Be$_{2}$TeSe (space group No. 122); r2SCAN+rVV10; net magnetization 0.00 μ_B/atom
Zn$_{2}$InO$_{4}$ (space group No. 227); r²SCAN; net magnetization 0.14 μ_B/atom
Sr$_{7}$Al$_{6}$ZrO$_{18}$ (space group No. 148); r²SCAN; net magnetization 0.00 μ_B/atom
AlPO$_{4}$ (space group No. 6); r²SCAN; net magnetization 0.00 μ_B/atom
Ga$_{2}$MoSe$_{6}$ (space group No. 194); r2SCAN+rVV10; net magnetization 0.00 μ_B/atom
TaMnAl (space group No. 63); r²SCAN; net magnetization 0.00 μ_B/atom
Cs$_{6}$Ti$_{7}$Te$_{14}$ (space group No. 148); r²SCAN (remark: the magnetic order is undecided); net magnetization 0.22 μ_B/atom
MoCoPd$_{3}$P$_{5}$ (space group No. 61); r2SCAN+rVV10; net magnetization 0.00 μ_B/atom